First-principles data

the reactant complex of the gas-phase protolysis Rh(OH)2F4 + H2O → Rh(OH)3F3 + HF, quartet by ωB97X-D3(BJ) → molar entropy at 298 K and 1 bar referenced to the isolated reactants -146.1 J/(mol K), O-O bond length for the extra bond linking the two reactants 2.12 Å, O–O Mayer bond order (additional bond between the reactants) 0.40, Hirshfeld partial charge summed over the first reactant's atoms -0.17 e, net spin population on the first reactant fragment 2.68
the product complex of the gas-phase ligand exchange NbBr5 + Al(N(CH3)2)3 → Nb(N(CH3)2)Br4 + Al(N(CH3)2)2Br, singlet by ωB97X-D3(BJ) → molar entropy at 298 K and 1 bar referenced to the isolated reactants -166.9 J/(mol K), r(Br–Al) for the extra bond linking the two reactants 2.56 Å, MBO(Br–Al) for the additional bond between reactants 1 and 2 0.48, Hirshfeld partial charge summed over the first reactant's atoms -0.08 e
pre-reactive complex for gas-phase ligand exchange between TaH2F3 and AlH3 to form TaH3F2 and AlH2F, spin singlet by ωB97X-D3(BJ) → molar entropy at 298 K and 1 bar referenced to the isolated reactants -145.9 J/(mol K), r(Ta–Al) for the extra bond linking the two reactants 2.88 Å, MBO(Ta–Al) for the additional bond between reactants 1 and 2 0.35, r(H–Al) for the extra bond linking the two reactants 1.71 Å, MBO(H–Al) for the additional bond between reactants 1 and 2 0.42, Hirshfeld partial charge summed over the first reactant's atoms -0.02 e
reactant complex of the gas-phase abstraction Mo((CH3)3CN)2(N(CH3)2)2 + OH → Mo(CH3C(CH2)(CH3)N)((CH3)3CN)(N(CH3)2)2 + H2O, spin multiplicity 2 by ωB97X-D3(BJ) → molar entropy at 298 K and 1 bar referenced to the isolated reactants -151.9 J/(mol K), r(Mo–O) for the extra bond linking the two reactants 1.98 Å, MBO(Mo–O) for the additional bond between reactants 1 and 2 0.90, Hirshfeld partial charge summed over the first reactant's atoms 0.28 e, net spin population on the first reactant fragment 0.98